cesium lithium cadmium telluride (CsLiCdTe2) (space group I-4m2), (100)-oriented surface, 9.2 Å film by DFT (r2SCAN) → ionization potential 5.10 eV
Cd2HgS2Se (010) (space group Imm2), 4.2 Å film by DFT (r2SCAN) → ionization potential 5.78 eV
ordered Mg0.4Zn0.6S0.8Se0.2 (100) (space group I-4m2), 7.8 Å film by r2SCAN+D3(BJ) → ionization potential 6.26 eV
In2HfCl2Br4 (001) (space group C2/m), 11.9 Å film by r2SCAN+SOC → ionization potential 6.71 eV
Ga4AlP3As2 (space group R3m), (11-20) surface, 5.9 Å film by optB88-vdW → ionization potential 5.55 eV
MnBiS2Br (100) (space group C2/m), 18.7 Å film by HISS (remark: not the ground state) → ionization potential 5.40 eV
Hf3S2SeTe3 (space group R3), 2D sheet, 4 layers by mBEEF → ionization potential 5.03 eV
YSeO3F (001) (space group P2_1/c), 10.6 Å film by rSCAN → ionization potential 7.66 eV
K3BAs2 (110) (space group C2/c), 6.3 Å film by DFT-LDA → ionization potential 3.11 eV
lead(II) oxide (space group P6_3mc), 2D sheet, 1 layer by rVV10 → ionization potential 4.67 eV
Ba3SnCl2, (010) film, about 10 Å thick (on the ordered crystal's own axes), with Ca for the outermost Ba by DFT (PBEsol) → ionization potential 3.12 eV
magnesium cadmium sulfide (Mg5CdS6) (space group C2/m), (010)-oriented surface, 16.6 Å film by DFT (r2SCAN) → ionization potential 5.11 eV